DFT results

When an O atom (bonded to 4 In; 3.51 Å from the defect) at an O vacancy holding one H (charge -1; as H on metal; the missing O was bonded to 2 In and 1 Ga; nearest metals In at 2.0 Å, In at 2.0 Å, In at 3.4 Å, In at 3.4 Å and In at 3.5 Å) in a-InGaO (In:Ga = 3:1) is calculated with r2SCAN (remark: such values missed their lab check; a learned potential made the glass; metals trap two of the electrons, and in HSE06 such forms are almost never as stable as charge +1), the ¹⁷O C_Q is 1.24 MHz and the electric-field-gradient (EFG) asymmetry η is 0.42.

When an O atom (bonded to 2 Ga and 1 Zn at 1.86 to 1.99 Å) in low-density amorphous InGaZnO4 (4.75 g/cm³) (defect-free, quenched sample 7) is calculated with r2SCAN with semicore states (remark: such values missed their lab check; a learned potential made the glass), the ¹⁷O C_Q is 4.98 MHz.

When an O atom (bonded to 1 In and 2 Ga; 3.72 Å from the defect) at interstitial H (charge -1; as a hydroxyl; nearest metals Ga at 2.5 Å, In at 2.6 Å, Ga at 2.8 Å, In at 3.2 Å and In at 3.3 Å) in a-InGaO (In:Ga = 1:1) is calculated with HSE06 on r2SCAN geometries (remark: such values missed their lab check; a learned potential made the glass; metals trap two of the electrons, and in HSE06 such forms are almost never as stable as charge +1), the ¹⁷O C_Q is 6.09 MHz.

When an O atom (bonded to 2 Ga and 1 Zn at 1.83 to 1.94 Å) in amorphous mixed oxide of indium, gallium and zinc in the atomic proportions 1:3:2 (defect-free, quenched sample 7) is calculated with HSE06 on r2SCAN geometries (remark: such values missed their lab check; a learned potential made the glass), the ¹⁷O C_Q is 5.90 MHz.

We ran LAK on r2SCAN geometries on an O atom (bonded to 2 In and 1 Ga; to 3 In and 1 Ga without the defect; 2.41 Å from the defect) at an O vacancy (charge +2; the missing O was bonded to 4 In; nearest metals In at 2.4 Å, Ga at 2.4 Å, In at 2.6 Å, In at 2.7 Å and In at 2.7 Å) in amorphous mixed oxide of indium, gallium and zinc in the atomic proportions 3:1:1 (remark: such values missed their lab check; a learned potential made the glass; the structure isn't a minimum in HSE06) and found that its ¹⁷O C_Q is 1.15 MHz.

We ran HSE06 on r2SCAN geometries on an O atom (bonded to 3 In at 2.00 to 2.11 Å) in amorphous mixed oxide of indium, gallium and zinc in the atomic proportions 2:1:1 (defect-free, quenched sample 5) (remark: such values missed their lab check; a learned potential made the glass) and found that its ¹⁷O C_Q is 5.05 MHz.

When an O atom (bonded to 2 In and 2 Zn; 3.52 Å from the defect) at interstitial H (charge -1; as H on metal; nearest metals In at 1.8 Å, In at 2.0 Å, In at 2.8 Å, In at 3.0 Å and In at 3.4 Å) in amorphous mixed oxide of indium, gallium and zinc in the atomic proportions 3:1:2 is calculated with HSE06 on r2SCAN geometries (remark: such values missed their lab check; a learned potential made the glass; usually not the lowest form at this charge; includes a lasting rearrangement of the glass), the ¹⁷O C_Q is -1.69 MHz.

We ran HSE06 on r2SCAN geometries on an O atom (bonded to 2 In and 2 Zn; to 2 In, 1 Ga and 1 Zn without the defect; 2.80 Å from the defect) at an O vacancy holding one H (charge -1; as H on metal; the missing O was bonded to 2 Ga and 1 Zn; nearest metals Zn at 1.7 Å, Ga at 1.8 Å, Ga at 2.6 Å, Zn at 2.9 Å and In at 3.2 Å) in amorphous mixed oxide of indium, gallium and zinc in the atomic proportions 2:1:2 (remark: such values missed their lab check; a learned potential made the glass; it may ionize in a larger cell; metals trap two of the electrons, and in HSE06 such forms are almost never as stable as charge +1; includes a lasting rearrangement of the glass) and found that its ¹⁷O C_Q is 1.85 MHz.

When an O atom (bonded to 3 In; 3.89 Å from the defect) at interstitial H (charge +1; as a hydroxyl; nearest metals In at 2.7 Å, In at 2.7 Å, In at 2.8 Å, In at 3.1 Å and In at 3.3 Å) in amorphous In2O3 is calculated with r2SCAN (remark: such values missed their lab check; a learned potential made the glass; includes a lasting rearrangement of the glass), the ¹⁷O C_Q is -5.04 MHz and the electric-field-gradient (EFG) asymmetry η is 0.73.

We ran HSE06 on r2SCAN geometries on an O atom (bonded to 1 Ga and 2 Zn; 2.70 Å from the defect) at an O vacancy (charge 0; the missing O was bonded to 1 In and 2 Zn; nearest metals In at 1.8 Å, Zn at 1.8 Å, Zn at 2.2 Å, Zn at 2.8 Å and In at 3.4 Å) in amorphous mixed oxide of indium, gallium and zinc in the atomic proportions 1:1:2 (remark: such values missed their lab check; a learned potential made the glass) and found that its ¹⁷O C_Q is 4.44 MHz.

When an O atom (bonded to 2 Ga and 1 Zn; 3.07 Å from the defect) at interstitial H (charge +1; as a hydroxyl; nearest metals Zn at 2.4 Å, Zn at 2.5 Å, Zn at 2.7 Å, Ga at 3.1 Å and Ga at 3.1 Å) in amorphous mixed oxide of indium, gallium and zinc in the atomic proportions 1:2:1 is calculated with LAK on r2SCAN geometries (remark: such values missed their lab check; a learned potential made the glass), the ¹⁷O C_Q is 3.92 MHz.

When an O atom (bonded to 1 In and 3 Zn; 3.91 Å from the defect) at interstitial H (charge +1; as a hydroxyl; nearest metals Zn at 2.5 Å, Zn at 2.5 Å, Zn at 2.6 Å, Zn at 2.7 Å and Zn at 2.8 Å) in amorphous In-Zn oxide (In:Zn = 1:5) is calculated with HSE06 on r2SCAN geometries (remark: such values missed their lab check; a learned potential made the glass; includes a lasting rearrangement of the glass), the ¹⁷O C_Q is 2.05 MHz.

When an O atom (bonded to 2 In and 1 Zn at 1.90 to 2.19 Å) in amorphous mixed oxide of indium, gallium and zinc in the atomic proportions 4:2:3 (defect-free, quenched sample 3) is calculated with HSE06 on r2SCAN geometries (remark: such values missed their lab check; a learned potential made the glass), the ¹⁷O C_Q is 4.18 MHz.

We ran r2SCAN on an O atom (bonded to 3 Ga; 2.79 Å from the defect) at interstitial H (charge -1; as a hydroxyl; nearest metals Ga at 2.4 Å, Ga at 2.6 Å, Ga at 2.7 Å, Ga at 2.8 Å and Ga at 2.9 Å) in amorphous Ga2O3 (remark: such values missed their lab check; a learned potential made the glass; metals trap two of the electrons, and in HSE06 such forms are almost never as stable as charge +1; includes a lasting rearrangement of the glass) and found that its ¹⁷O C_Q is 4.76 MHz and its electric-field-gradient (EFG) asymmetry η is 0.52.

We ran HSE06 on r2SCAN geometries on an O atom (bonded to 2 In and 2 Zn; 2.97 Å from the defect) at interstitial H (charge +1; as a hydroxyl; nearest metals Zn at 2.2 Å, In at 2.5 Å, In at 2.6 Å, In at 2.7 Å and In at 2.9 Å) in amorphous mixed oxide of indium, gallium and zinc in the atomic proportions 10:1:1 (remark: such values missed their lab check; a learned potential made the glass) and found that its ¹⁷O C_Q is 1.93 MHz.

We ran r2SCAN on an O atom (bonded to 2 In and 2 Zn; 3.15 Å from the defect) at interstitial H (charge -1; as a hydroxyl; nearest metals Zn at 2.5 Å, In at 2.6 Å, In at 2.6 Å, Zn at 2.9 Å and Ga at 3.0 Å) in amorphous In-Ga-Zn oxide (In:Ga:Zn = 2:2:1) (remark: such values missed their lab check; a learned potential made the glass; metals trap two of the electrons, and in HSE06 such forms are almost never as stable as charge +1; includes a lasting rearrangement of the glass) and found that its ¹⁷O C_Q is 3.09 MHz and its electric-field-gradient (EFG) asymmetry η is 0.27.